crystal, case, theory, remark, result
a shorted capacitor of tetragonal (P4mm) PbZr0.5Ti0.5O3 (001) between Cr(001) electrodes, "16 cation planes thick, ending in (Zr,Ti)O2 below and PbO above, ordered alloy, bcc Cr strained to fit the film, abrupt single-domain model, polarized away from the top interface", r2SCAN+rVV10, not checked against measurements, out-of-plane strain in the film's middle (relative to the bulk at the same in-plane lattice) 0.0 %; mean out-of-plane polar cation-anion offset in the bulk 0.42 Å
T-phase (P4mm) KNbO₃ (001) layer between two grounded V (001) contacts, "16 cation planes thick, ending in NbO2 below and KO above, bcc V strained to fit the film, abrupt single-domain model, polarized away from the top interface", r2SCAN+rVV10, not checked against measurements; the electrode is strained by up to 5.8%, out-of-plane strain in the film's middle (relative to the bulk at the same in-plane lattice) 0.2 %